Calculated properties

Sc4PtAg3 [P4/mmm]
functional: PET-OMAD-S (machine-learned potential)
elastic constant C44: 53.51 GPa
Poisson's ratio (Hill average): 0.332
longitudinal speed of sound in a polycrystal: 4.309 km/s
transverse speed of sound in a polycrystal: 2.161 km/s
elastic Debye temperature: 271.5 K